Simulation summary

* shandite-type Co<sub>3</sub>Sn<sub>2</sub>S<sub>2</sub>: r2SCAN average Co Bader charge 0.08 e, average Sn Bader charge 0.66 e, average S Bader charge -0.78 e
* lithium strontium beryllium oxide Li<sub>2</sub>SrBe<sub>4</sub>O<sub>6</sub> [P4/ncc, no. 130]: r2SCAN average Li Bader charge 0.89 e, average Sr Bader charge 1.61 e, average Be Bader charge 1.75 e, average O Bader charge -1.73 e
* CsMn<sub>2</sub>V<sub>2</sub>O<sub>7</sub>Cl [Pma2, no. 28]: r²SCAN+U average Cs Bader charge 0.91 e, average Mn Bader charge 1.58 e, average V Bader charge 2.27 e, average O Bader charge -1.12 e, average Cl Bader charge -0.77 e
* sodium thallium nickel fluoride NaTlNiF<sub>6</sub> [P-31c, no. 163]: r²SCAN+U average Na Bader charge 0.92 e, average Tl Bader charge 1.93 e, average Ni Bader charge 1.49 e, average F Bader charge -0.72 e